Calculated properties

zircon-type ZrSiO4, vacancy on the Si sublattice, net spin 2 μB at charge 0 and 1 μB at charge -1 / DD-r2SCAN + one-dimensional multiphonon theory with HSE06 coupling (remark: the same atoms are lower as another defect; from an extrapolated curve; other routes probably dominate; such values missed their lab check badly, and real capture can be far faster) / direct nonradiative multiphonon hole capture cross section at room temperature, initial charge state -1 1.4e-18 cm²